Calculations on Sr2CuAgF8 [Fmmm] with HSE06 hybrid DFT yield an electron effective mass of 1.98 electron masses. With r2SCAN meta-GGA, we obtain for CuScTe2 [I-42d] an electron effective mass of 1.46 electron masses. With DFT (PBEsol), we obtain for BeHgS2 [I-42d] an electron effective mass of 0.21 electron masses. Calculations on Na2AgTlBr2Cl4 [P1] with DFT-LDA yield an electron effective mass of 0.48 electron masses. With EV93, we obtain for Ba2La2NaAgS6 [Amm2] an electron effective mass of 0.86 electron masses. With rMS-RPBEl, we obtain for Fr2S3 [Cmc21] (remark: doubtful: it relaxed to a cell whose proportions differ from the given one's by over 8%) an electron effective mass of 0.83 electron masses. Calculations on In7P6As [R3m] with MGGAC yield an electron effective mass of 0.11 electron masses. Calculations on LaAlTa2O8 [Imm2] with r2SCAN meta-GGA yield an electron effective mass of 1.26 electron masses.